DFT results

amorphous InGaZnO4, O atom (of a hydroxyl; neighbours Ga at 1.89 Å (which has 4 O), In at 2.25 Å (6 O); H at 0.984 Å; 0.98 Å from the defect) at interstitial H (charge -1; as a hydroxyl; nearest metals Ga at 2.5 Å, In at 2.7 Å, In at 2.9 Å, In at 2.9 Å and Zn at 3.0 Å) by r2SCAN (remark: not checked against measurements; a learned potential made the glass; it may ionize in a larger cell; metals trap two of the electrons, and in HSE06 such forms are almost never as stable as charge +1; includes a lasting rearrangement of the glass; without the cell's charged background, about 0.2 eV higher per unit of positive charge; with the core hole its sign may differ) → O 1s binding energy shift in the initial-state approximation, relative to the O mean in the pristine film 0.53 eV, initial-state O 1s core-level binding energy shift relative to the same atom in the defect-free structure 1.08 eV
splitting of SiH3OCH(CH3)2* into CH3CH(CH3)O* and SiH3* on the C54-TiSi2(111) surface with silicon as the outermost layer by optB88-vdW//rev-vdW-DF2 (remark: the same calculation in rev-vdW-DF2 missed its lab check; a lower path, on which other bonds change too, may exist; the barrier may be too low, as DFT didn't follow the whole path; DFT didn't follow the whole path) → activation energy (Ea) relative to the adsorbed reactant state 0.77 eV, transition-state energy relative to the gas-phase reactant 0.04 eV
bond-breaking step that turns adsorbed NH2 into adsorbed NH plus hydrogen adatom on Al/Rh-terminated RhAl(110) by harmonic transition-state theory on rev-vdW-DF2 (remark: this method missed its lab check on barriers) → log10 of the rate constant of the forward reaction in s⁻¹ at 200 °C 4.9, log10 of the rate constant of the forward reaction in s⁻¹ at 300 °C 6.4, log10 of the rate constant of the forward reaction in s⁻¹ at 400 °C 7.4, log₁₀(k_−1/s⁻¹), reverse step, per site with θ = 1 for each reacting adsorbate, T = 300 °C 2.8
amorphous HfO2 with 6.7 OH per nm², (cyclopentadienyl)tris(dimethylamido)hafnium adsorbed on a full inhibitor layer of isopropanol (bound by iPrOH + OH* → C3H7O* + H2O; 5.0 per nm²), less one molecule per cell,, 1.19 nm² cell by rev-vdW-DF2//r2SCAN+rVV10 (remark: not checked against measurements; one patch of a glass that a learned potential made) → adsorption energy for molecular (undissociated) adsorption, negative if favorable -0.63 eV
4H-SiC, titanium in an interstitial position (Ti(i)), in its lowest form at each charge by HSE06 (remark: the spin is unsure; not checked against measurements) → (+1/0) defect level above the top of the valence band 2.71 eV, pressure derivative of the (+1/0) level position above the valence-band maximum 2 meV/GPa, pressure coefficient of the depth of the (+1/0) charge transition level below the conduction band edge 0 meV/GPa
an isolated pair of neutral Ta and Bi atoms, lowest electronic state found, relative to the separate atoms by scalar-relativistic MP2 (remark: not checked against measurements; lacks spin-orbit coupling, which matters here) → pair potential V(r) at r = 1.2 Å 149.3 eV, pair potential V(r) at r = 1.3 Å 98.90 eV, pair potential V(r) at r = 1.4 Å 65.37 eV, pair potential V(r) at r = 1.5 Å 43.14 eV, pair potential V(r) at r = 1.6 Å 28.23 eV, pair potential V(r) at r = 1.8 Å 10.81 eV
Si adatom on a CuAl2-type Ta2Si(211) surface whose outermost layer is silicon, top atoms shifted to the lowest form found in the cut's own cell by r2SCAN (remark: this method missed its lab check on pure metals' adatoms; a lower path may exist; this form of the face wouldn't be stable in equilibrium) → Em⊥, migration barrier perpendicular to the [-111] direction 1.80 eV
hydroxylated monoclinic ZrO2(-111) facet bearing 4.5 bridging OH groups per square nanometer, reaction MoOF4 → MoOF3* + F*, 1.33 nm² cell, gas at 10 Pa by transition-state theory on HSE06-D3(BJ)//r2SCAN+rVV10 (remark: r2SCAN+rVV10 missed its lab check on sticking probabilities; includes a rearrangement of the surface; with estimated vibrations) → lg(k/s⁻¹) for the reaction starting from the adsorbed state, 250 °C -1.8
amorphous In-Ga-Zn oxide (In:Ga:Zn = 2:1:1), O atom (bonded to 4 In at 2.08 to 2.47 Å), defect-free, quenched sample 1 by r2SCAN (remark: such values missed their lab check; a learned potential made the glass) → ¹⁷O QCC (C_Q) 2.88 MHz, EFG asymmetry parameter η 0.25
amorphous In-Zn-O with In:Zn = 1:2, nearest metal to an H on metal at an O vacancy holding two H (charge 0) by LAK ΔSCF on r2SCAN geometries (remark: not checked against measurements; a learned potential made the glass) → Zn 2p binding energy minus its mean value in the defect-free film (averaged over 4 Zn sites) 0.01 eV, minimum Zn 2p core-level binding-energy shift over 4 Zn sites (relative to the Zn mean in the defect-free film) -0.24 eV, XPS binding-energy shift of Zn 2p from the zinc average in the defect-free film (highest value among 4 sites where the probed atom is Zn) 0.25 eV, dispersion (1 s.d.) of zinc 2p core-level shifts among the 4 such sites occupied by zinc 0.20 eV
gaseous GeI4, name: germanium tetraiodide by ωB97M-V//ωB97X-D3(BJ) → I 5p character of the excess-electron orbital in the relaxed anion 67 %, Ge 4s character of the excess-electron orbital in the relaxed anion 30 %, root-mean-square radius of the excess electron's orbital at the optimized anion geometry 2.9 angstrom
CCHCH(O)CC(a) → CCCHO(a) + CHC(a) on the ruthenium (10-15) surface by harmonic transition-state theory on r2SCAN+rVV10//rev-vdW-DF2 (remark: the same calculation in rev-vdW-DF2 missed its lab check on barriers) → log10 of the rate constant of the forward reaction in s⁻¹ at 200 °C 3.2, log10 of the rate constant of the forward reaction in s⁻¹ at 300 °C 5.1, log10 of the rate constant of the forward reaction in s⁻¹ at 400 °C 6.5, log₁₀(k_−1/s⁻¹), reverse step, per site with θ = 1 for each reacting adsorbate, T = 300 °C -3.6
gas-phase ion-pair formation e⁻ + Al(OMe)2 → Al(OMe)⁺ + OCH3⁻ + e⁻ by ωB97M-V//ωB97X-D3(BJ) (remark: not checked against measurements) → reaction threshold energy from thermochemistry at 0 K 9.85 eV
reaction Mo(cyclo[CCHCHCHCHCH])* → Mo* + cyclo[CCHCHCHCHCH]* on Mo/N-terminated β-Mo2N(001) by harmonic transition-state theory on rev-vdW-DF2 (remark: this method missed its lab check on barriers) → log10 of the rate constant of the forward reaction in s⁻¹ at 200 °C 4.5, log10 of the rate constant of the forward reaction in s⁻¹ at 300 °C 6.0, log10 of the rate constant of the forward reaction in s⁻¹ at 400 °C 7.1, log₁₀(k_−1/s⁻¹), reverse step, per site with θ = 1 for each reacting adsorbate, T = 300 °C 7.4
the third transition state in the aqueous cleavage of the Si-Sn bond of Si(OH)3-SnH3 (a cluster model of SiGeSn) by HF2⁻, 3 further explicit waters, etchant at 1 mol/L, associative path; at this point: H transfer by B3LYP-D4/C-PCM → Si–Sn(leaving group) distance 5.426 angstrom, magnitude of the imaginary wavenumber 944 cm^-1
α-cristobalite SiO2 (101) with silanol number αOH = 4.9 nm⁻² (single silanols), N atom (in a molecule with no bond to the surface; bonded to 2 C and Si; accepting an H bond from O) of intact adsorbed SiMe3(NEt2), coverage 0.61 per nm² by r2SCAN ΔSCF on r2SCAN+rVV10 geometries (remark: not checked against measurements) → core-level N 1s binding-energy shift (relative to N bonded to 2 C and Si in gaseous SiMe3(NEt2)) 0.59 eV, initial-state part of the N 1s shift (relative to N bonded to 2 C and Si in gaseous SiMe3(NEt2)) 1.32 eV, final-state (screening) part of the N 1s shift (relative to N bonded to 2 C and Si in gaseous SiMe3(NEt2)) -0.73 eV
gaseous C(OH)2⁻, doublet, in loosely held pieces, anion of: dihydroxocarbon by ωB97X-D3(BJ) → closest C-O distance 1.232 angstrom
gaseous GeCl3(Me-amd), name: trichloro(N,N'-dimethylacetamidinato)germane by B2GP-PLYP-D3(BJ)//ωB97X-D3(BJ) (remark: not checked against measurements) → first vertical ionization energy 8.88 eV, adiabatic ionization energy (AIE) 8.43 eV, electron affinity (adiabatic) 1.12 eV, VDE (anion) 2.78 eV
polar orthorhombic (Pca21) Hf0.5Zr0.5O2 with Ce on 18.8% of the cation sites, stress-free, one quasi-random Hf13Zr13Ce6O64 cell, uniform polarization reversal through the tetragonal structure by LDA (remark: not checked against measurements) → polarisation switching barrier 13.3 meV per formula unit, relative energy of the reversed state (initial state = 0, dopants not redistributed) 2.5 meV per formula unit, ferroelectric polarization Ps along c, half of the total reversal 2P_s 44.6 μC/cm²
clean Si(001)-2×1, band of the scissor of BH2 bonded to two Ge (one mode per cell) at the reacting site after the step BH3(g) → BH2* + H* (at the two atoms of one dimer (bare Ge and bare Ge)), 2.4 nm² cell by rev-vdW-DF2 (remark: not checked against measurements; the product may have lower forms) → infrared intensity per cell for polarization perpendicular to the surface 11 km/mol
Mo (Im-3m), dissolved Ag by r2SCAN (remark: this method missed its lab check on differences between solutes) → Q_vac (equilibrium, from the most stable site) 3.95 eV
isolated Mo⁰–Ba⁰ atom pair, lowest electronic state found, relative to the separate atoms by scalar-relativistic LDA (remark: not checked against measurements) → pair potential V(r) at r = 0.35 Å 8767.7 eV, pair potential V(r) at r = 0.4 Å 6038.7 eV, pair potential V(r) at r = 0.45 Å 4349.0 eV, pair potential V(r) at r = 0.5 Å 3224.2 eV, pair potential V(r) at r = 0.6 Å 1834.5 eV, pair potential V(r) at r = 0.7 Å 1059.2 eV
hydroxylated (0001) surface of α-Al2O3 with a bridging OH density of 15.3 nm⁻², surface O atom (bonded to H, and to Sn of the adsorbate; 3.2 Å above the adsorbate-free surface's top heavy atom) beside reacted SnF4 (split into F3HOSn (with OH from the slab, on O) and F (on Al)), coverage 0.73 per nm² by r2SCAN ΔSCF on r2SCAN+rVV10 geometries (remark: its lab check passed, but had no case like this; other products may be lower; less sure, as electrons probably drifted into a level that the hole pulls down) → O 1s BE (vs. E_vac of the adsorbate-free surface, one-point calibration to experiment) 536.42 eV, O 1s CLS relative to the substrate component 2.18 eV, final-state contribution to the O 1s core-level shift relative to the substrate peak 0.68 eV
Pca2₁ ZrO2 with 3.12% Sr on cation sites, compensated by vacancies on 1.56% of O sites, (001) film at -2% biaxial strain, one quasi-random Zr31SrO63 cell, single domain, axis 1 the long one and 3 along the polarization as counted from fluorite by PBEsol (remark: not checked against measurements) → e31 -0.65 C m⁻², e32 -1.98 C m⁻², e15 -0.05 C m⁻², e24 0.80 C m⁻²
gas-phase dissociative electron attachment e⁻ + WCpH2 → WH2 + Cp⁻ by CCSD(T)//ωB97X-D3(BJ) (remark: not checked against measurements; a ground state's spin is unsure) → reaction threshold energy from thermochemistry at 0 K 2.48 eV
β-Si3N4, vacant nitrogen site neighboring a phosphorus substitutional on silicon (Va(N)–P(Si)), charge -1, spin 1/2, on the N site with 3 Si at a mean 1.74 Å, about C1 symmetry, nucleus: Si with 4 N at 1.72 to 1.74 Å, 5.4 Å from the atom with the most spin by PBEsol on HSE06 geometries (remark: this charge is never the stable one) → ∫(ρ↑ − ρ↓) dV over the atom's Voronoi cell 0.010 electrons
pyridine adsorbed on bare Cu2O(111), coverage 0.81 per nm², intact by RPBE-D3//r2SCAN+rVV10 → adsorption energy (negative if bound) -1.78 eV
a-In–Ga–Zn–O with cation ratio In:Ga:Zn = 1:1:2, O atom (bonded to 1 Ga and 3 Zn; 2.60 Å from the defect) at interstitial H (charge -1; as H on metal; nearest metals Ga at 1.6 Å, Zn at 1.9 Å, Zn at 2.3 Å, In at 3.0 Å and Zn at 3.2 Å) by LAK on r2SCAN geometries (remark: such values missed their lab check; a learned potential made the glass; usually not the lowest form at this charge; includes a lasting rearrangement of the glass) → ¹⁷O QCC (C_Q) -1.42 MHz
gaseous Hf(OMe)4(AsH3), name: (arsine)tetramethoxohafnium by ωB97X-D3(BJ) → charge on the Hf atom from Hirshfeld population analysis (HPA) 0.77 e, lowest Hirshfeld charge on a single methoxo ligand -0.24 e, maximum methoxo ligand charge (Hirshfeld) -0.22 e, Hirshfeld charge on the arsine ligand 0.16 e
intermediate in the aqueous cleavage of the Si-C bond of Si(OSiH3)2(OH)-CH3 (a cluster model of a low-k organosilicate) by water, 3 further explicit waters, in pure water, associative path; at this point: adduct by ωB97M-V/SMD//B3LYP-D4 → Wiberg bond index (WBI) for the Si-C bond to the departing group 0.77, IAO net charge q(Si) of the central atom 1.76 e, IAO charge on the leaving C -0.92 e
gas-phase reaction GeH4 + HF → GeH3F + H2 by transition-state theory on ωB97M(2)//PBE0-D3(BJ) (remark: not checked against measurements; a structure keeps a stray imaginary mode; the barrier from the reactants' complex may be much higher) → log10(k_obs/s⁻¹) under pseudo-first-order conditions, 100 Pa co-reactant, 200 °C -14.2, log10(k_obs/s⁻¹) under pseudo-first-order conditions, 100 Pa co-reactant, 300 °C -10.9, log10(k_obs/s⁻¹) under pseudo-first-order conditions, 100 Pa co-reactant, 400 °C -8.6
loss of one H atom from adsorbed WO(C2H5)Cl3 to the W(110) surface, leaving WO(C2H4)Cl3* and H* by harmonic transition-state theory on rev-vdW-DF2 (remark: this method missed its lab check on barriers; a bond is so stretched that an adsorbate may be little more than its pieces) → log₁₀(k_−1/s⁻¹), reverse step, per site with θ = 1 for each reacting adsorbate, T = 300 °C -0.3